Task: estimate the PBEsol result for the (010) face of LaYS3 in P2_1/m, monoclinic (11.9 Å film).
Answer: conduction band minimum below the vacuum level 3.88 eV

Task: estimate the PBEsol result for the (110) surface of Ga2Si2O7 in C2/m (4.8 Å film).
Answer: conduction band minimum below the vacuum level 4.94 eV

Q: What does PBEsol give for the (101) face of RbSrCl2Br in P4/mbm, tetragonal (4.7 Å film)?
A: The conduction band minimum below the vacuum level is 2.54 eV.

Q: What does r²SCAN+D3(BJ) give for the (001) face of FrVTe2 in C2/c, monoclinic (5.6 Å film)?
A: The conduction band minimum below the vacuum level is 3.76 eV.

Task: estimate the PBEsol result for the (110) face of Mg2Nb2O7 in C2/m, monoclinic (15.5 Å film).
Answer: conduction band minimum below the vacuum level 4.23 eV

Q: What does vdW-DF3-opt2 give for the (110) face of Pb2CdSeTe2 in C2/m, monoclinic (8.3 Å film)?
A: The conduction band minimum below the vacuum level is 3.80 eV.

Task: estimate the HSE06 result for a substitutional bromine impurity at the iodine site (Br_I) in a sheet of CdI2 (1 in 24).
Answer: conduction band minimum below the vacuum level 3.57 eV

Task: estimate the r2SCAN result for the (100) face of KNaNbOF5 in P4/nmm, tetragonal (11.9 Å film).
Answer: conduction band minimum below the vacuum level 3.70 eV

Task: estimate the HISS result for the (001) surface of LiScSi2O6 in C2/c (7.5 Å film).
Answer: conduction band minimum below the vacuum level 2.50 eV

Task: estimate the HISS+SOC result for the (010) surface of AgSbSe in Pnma (6.4 Å film).
Answer: conduction band minimum below the vacuum level 4.03 eV

Q: What does PBEsol+SOC give for the (001) face of MnTiF6 in Fm-3m, cubic (7.9 Å film)?
A: The conduction band minimum below the vacuum level is 5.19 eV.

Task: estimate the r2SCAN result for the (11-20) surface of La2LuScO6 in P3m1 (3.7 Å film).
Answer: conduction band minimum below the vacuum level 0.94 eV

Task: estimate the r²SCAN+D3(BJ) result for a sheet of InGa2Te3 in C2/m (2 layers).
Answer: conduction band minimum below the vacuum level 3.69 eV

Task: estimate the r2SCAN result for a substitutional sulfur impurity at the chlorine site (S_Cl) in a sheet of ordered In0.5Al0.5Cl3 (1 in 24) (remark: doubtful).
Answer: conduction band minimum below the vacuum level 6.30 eV

Task: estimate the r2SCAN result for the (010) face of ScWN3 in P2_1/m, monoclinic (3.5 Å film).
Answer: conduction band minimum below the vacuum level 2.88 eV

Q: What does r2SCAN give for P substituting for O in a sheet of MoTlOCl4 (1 in 4)?
A: The conduction band minimum below the vacuum level is 5.72 eV.